First-principles data

formula; symmetry; system; functional; remark; result
monoclinic ZrO2; P2_1/c; S hopping between interstitial positions, path: the lowest for long-range travel within one plane, charge +2; DFT (r2SCAN); "a rival form or path lies close; it may have changed its form; not checked against measurements"; migration barrier at -2% biaxial strain in the (001) plane 2.439 eV
amorphous In-Ga-O with In:Ga = 1:5; -; "O atom (bonded to 1 In and 2 Ga; 3.66 Å from the defect) at an O vacancy (charge 0; the missing O was bonded to 1 In and 2 Ga; nearest metals Ga at 1.5 Å, Ga at 1.7 Å, In at 2.2 Å, Ga at 3.5 Å and Ga at 3.6 Å)"; DFT (r2SCAN); "not checked against measurements; a learned potential made the glass; with the core hole its sign may differ"; "initial-state O 1s binding-energy shift (relative to its element's mean in the defect-free film) -0.26 eV; initial-state O 1s binding-energy shift (relative to the same atom without the defect) 0.00 eV"
six-coordinate site of α-AlF3(01-12); -; ligand transfer F* + BCl3 → Cl* + BFCl2, which hands Cl to a top Al atom (originally bonded to 6 F), lateral cell area of 1.92 nm²; ωB97M-V//r2SCAN+rVV10; "r2SCAN+rVV10 missed its lab check on barriers; a lower path may exist; a more strongly bound state lies off this path"; overall barrier (largest rise from any state to a later one, desorption included) 0.82 eV
polar orthorhombic (Pca21) HfO2 with Ba on 3.12% of the cation sites and W on 3.12% of the cation sites; -; stress-free, one quasi-random Hf30BaWO64 cell, uniform polarization reversal with oxygen crossing the cation planes, through Pbcm; DFT (LDA); not checked against measurements; "switching barrier 146.5 meV per formula unit; energy of the reversed state relative to the start, with the dopants left in place 0.0 meV per formula unit; spontaneous polarization (half the charge switched along c) 67.1 μC/cm²"
ZrB2; P6/mmm; Nb hopping between interstitial positions; optB86b-vdW on r2SCAN geometries; not checked against measurements; "migration barrier (within the (001) plane) 1.37 eV; migration barrier (in all three dimensions) 1.40 eV; energy of the true interstitial above the lowest form, where it takes a host atom's site 0.58 eV; migration barrier as a true interstitial, never resting on a host atom's site 0.79 eV"
Ir; Fm-3m; free-standing (111) slab, 3.11 nm thick,, 14 atomic layers thick, top surface covered by an ordered nitrogen overlayer at 7.8 atoms nm⁻²; RPBE on rescaled r2SCAN geometries; this method missed its lab check on elements' work functions; work function (mean of the top and bottom faces) 5.68 eV
gas-phase intermediate on the protolysis route from SiHCl(NH2)2 + NH3 to SiH(NH2)3 + HCl; -; singlet state, with the old H-N and the new Si-N as its only reacting bonds; PW6B95-D3(BJ)//ωB97X-D3(BJ); not checked against measurements; enthalpy at 298 K relative to the separated reactants 18.6 kJ/mol
TiC; Fm-3m; N bound to the C vacancy, N coordination: 6 Ti, incl. E_f(V_C) vs. elemental C, N source: N2 gas; PBEsol on rescaled r2SCAN geometries; not checked against measurements; "solution energy (without zero-point energy) -2.35 eV; solution energy (with zero-point energy from r2SCAN) -2.33 eV"
initially bare cubic TaN(100), after adsorbing 7.8 H per nm²; -; 0.77 nm² cell; r2SCAN+rVV10; "a rebuilt layer, which a real surface needn't reach; r2SCAN+rVV10's magnetism here may be an artefact; the starting surface has a lower form"; "work function 3.51 eV; change in work function from the unmodified surface 0.38 eV"
amorphous phase of Nb2O5; -; reaction Nb-O + NH3 → Nb-NH2 + H-O of one molecule with one Nb-O bond, one typical bond, r = 2.05 Å, θ(Nb–O–Nb) = 110°, nearest neighbors of attacked Nb: 7 O, of leaving O: 2 Nb; rev-vdW-DF2 on r2SCAN+rVV10 geometries; "the same calculation in r2SCAN+rVV10 missed its lab check on reaction energies; a learned potential made the glass; other bonds change too; the search is unsure in glasses with a metal; the attacked bond doesn't fully break"; reaction energy (from the free gas and the empty glass, negative if favourable) 0.29 eV
α-Al2O3 (0001) surface after substituting 2 F for O at 5.1 per square nanometre, starting from the bare surface; -; recoil ejection of AlF from the surface, simulated at 0 K in a 1.37 nm² cell, one trajectory: AlF (2 Al-O and 2 Al-F bonds to the surface, Al 1.15 Å below the highest atom) kicked as a whole along the outward normal with 7.644 eV, the departing fragment being the kicked atoms plus any ligands held on them, less any that have broken away; r2SCAN molecular dynamics; may be off, as the trajectory didn't conserve energy well; rise of the departing fragment (at 231.74 fs) 3.51 Å
(101)-oriented alpha-cristobalite SiO2 with a silanol number of 4.9 OH/nm2 (all single silanols); -; "reaction Al-O-H* + TiCl4 → Al-O-TiCl3* + HCl (next cycle's ligand exchange; following O-H* + AlMe3 → O-AlMe2* + CH4 and then O-AlMe2* + H2O → O-AlMe(OH)* + CH4 and then O-AlMe(OH)* + H2O → O-Al(OH)2* + CH4; the grafted Al is bonded to one O and one OH of the surface), periodic cell with a 1.63 nm² cross section"; RPBE//r2SCAN+rVV10; "not checked against measurements; the starting surface has a lower form"; "adsorption energy before reaction (negative if bound) 0.16 eV; reaction energy (from the separated reactants to the separated products) -0.24 eV; reaction energy (from the separated reactants to the adsorbed products, before desorption) -0.09 eV; desorption energy of the gaseous product -0.15 eV"
monoclinic (P21/c) ZrO2 with Y on 6.25% of the cation sites and W on 3.12% of the cation sites; -; stress-free, one quasi-random Zr29Y2WO64 cell; r2SCAN+rVV10; not checked against measurements; "Hill bulk modulus 159 GPa; Hill shear modulus 90 GPa"
F_i in amorphous InGaZnO4; -; site-averaged; hybrid DFT (HSE06); "a learned potential made the glass; not checked against measurements; a lower hop is often missed; one hop doesn't show how mobile it is"; lowest single-hop barrier (charge -1, F moves to another place) 1.08 eV
monoclinic HfO2; P2_1/c; Tc at the Hf position, charge +1, spin 1, about C1 symmetry, nucleus: O with 1 Tc at 2.08 Å and 3 Hf at 2.19 to 2.29 Å, 2.08 Å from the atom with the most spin; hybrid DFT (HSE06); -; "isotropic ¹⁷O hyperfine coupling a -2.02 MHz; axial ¹⁷O hyperfine coupling b (A∥ = a + 2b) 3.25 MHz; quadrupole coupling eQVzz/h of ¹⁷O -3.93 MHz; field-gradient asymmetry η 0.31; net spin on the atom (in its Voronoi cell) 0.049 electrons; net p spin on the atom (in its PAW sphere) 0.024 electrons"
Bi/Ag(100) (single adatom); -; -; DFT (PBEsol); the same calculation in r2SCAN+rVV10 missed its lab check on metal adatoms; adsorption energy from the free atom (negative if bound) -3.210 eV
zinc-blende ZnSe; F-43m; In on Zn's site next to N on Se's site, charge 0; DFT (r2SCAN); such values missed their lab check, which had only other elements; "initial-state Zn 2p binding-energy shift from the perfect crystal (mean over 3 atoms 2.5 Å from the defect's centre) -0.33 eV; initial-state Se 3d binding-energy shift from the perfect crystal (mean over 3 atoms 3.3 Å from the defect's centre) 0.25 eV; initial-state Se 3d binding-energy shift from the perfect crystal (mean over 5 atoms 4.0 Å from the defect's centre) -0.07 eV; initial-state Se 3d binding-energy shift from the perfect crystal (mean over 3 atoms 4.8 Å from the defect's centre) -0.11 eV; initial-state Zn 2p binding-energy shift from the perfect crystal (mean over 2 atoms 5.3 Å from the defect's centre) 0.12 eV"
HfZrO4; Pc; C on O's site next to Ti on Hf's site, polar orthorhombic phase, Hf and Zr in alternate (001) planes, charge -1, spin 1/2, on the O site with 2 Hf and 1 Zr at a mean 2.11 Å, about C1 symmetry, nucleus: Ti with 1 C at 1.90 Å and 6 O at 2.06 to 2.42 Å, part of the defect, 1.9 Å from the atom with the most spin; hybrid DFT (HSE06); "transition-metal guests' couplings missed their lab check; this charge is never the stable one; much of the isotropic part may be the PAW potential's error; the orbital term is left out, and may be large"; isotropic ⁴⁷Ti hyperfine coupling a 2.56 MHz
wurtzite AlN with Fe on 4.17% of the cation sites; -; stress-free, one quasi-random Al46Fe2N48 cell; HSE06 on r2SCAN+rVV10 geometries; this method missed its lab check; calculated band gap (counting any defect levels) 3.8 eV
β-phase Si3N4 (0001) surface functionalized with OH at 6.0 groups/nm² and NH at 6.0 groups/nm²; -; "etch step (*N)2Si(OH)2 + H2O(g) + H2O(g) → (*N)Si(OH)3 + *NH + H2O(g) (H2O breaking the Si-N back bond, with a second H2O as the proton's relay; once the site has reacted with 1 H2O; the site also has a dative bond to *NH2), periodic slab with a lateral area of 1.50 nm²"; HSE06-D3(BJ)//r2SCAN+rVV10; "not checked against measurements; other bonds change too; the surface is metastable, as it has a lower form"; reaction energy (from the separated reactants to the separated products, at the best site found) -1.76 eV
amorphous In-Ga-Zn oxide (In:Ga:Zn = 3:1:1); -; "O atom (bonded to 3 In and 1 Zn; 3.16 Å from the defect) at interstitial H (charge +1; as a hydroxyl; nearest metals Zn at 2.4 Å, Zn at 2.4 Å, In at 2.7 Å, In at 2.9 Å and Ga at 3.0 Å)"; DFT (r2SCAN); "such values missed their lab check; a learned potential made the glass"; "quadrupole coupling C_Q of ¹⁷O -1.53 MHz; field-gradient asymmetry η 0.42"
H-terminated Si(100)-(2×1) (one H per dimer atom); -; "etch step (*Si)SiBr3 + Br2(g) → *SiBr + SiBr4(g) (Br2 breaking the last Si-Si back bond; once the site has reacted with 2 HBr), periodic slab with a lateral area of 1.18 nm²"; HSE06-D3(BJ)//r2SCAN+rVV10; its k-points omit Γ, so the gap may be too wide; "calculated gap of the thin slab with its surface states (before the step) 2.24 eV; highest occupied level of the slab (before the step, relative to vacuum) -5.80 eV; lowest unoccupied level of the slab (before the step, relative to vacuum) -3.57 eV"
4H-SiC; -; vanadium at the Si position adjacent to P at the C position, 4H polytype, charge +1, spin 1/2, on the quasi-cubic site of C and the quasi-cubic site of Si, about Cs symmetry, nucleus: C with 3 Si at 1.87 to 1.91 Å and 1 V at 1.89 Å, 1.89 Å from the atom with the most spin; hybrid DFT (HSE06); -; "isotropic ¹³C hyperfine coupling a -18.4 MHz; axial ¹³C hyperfine coupling b (A∥ = a + 2b) -2.35 MHz; net spin on the atom (in its Voronoi cell) -0.049 electrons; net s spin on the atom (in its PAW sphere) -0.004 electrons; net p spin on the atom (in its PAW sphere) -0.034 electrons"
amorphous Ga-Zn oxide (Ga:Zn = 1:1); -; O atom (bonded to 1 Ga and 2 Zn at 1.86 to 2.04 Å), defect-free, quenched sample 6; HSE06 on r2SCAN geometries; "such values missed their lab check; a learned potential made the glass; the sign means little, as η is near 1"; quadrupole coupling C_Q of ¹⁷O -3.70 MHz